Q: What does r²SCAN+rVV10 give for a surface O atom (bonded to Hf, and to Si of the adsorbate; 0.4 Å above the adsorbate-free surface's top heavy atom) beside reacted SiH(NMe2)3 (split into C4H13N2Si (on Hf and O) and C2H6N (on Hf)) on bare monoclinic HfO2(001) (coverage 0.95 per nm²) (remark: the surface is metastable, as it has a lower form; other products may be lower)?
A: The O-Hf bond distance is 1.99 Å and the surface–adsorbate O–Si bond length is 1.61 Å.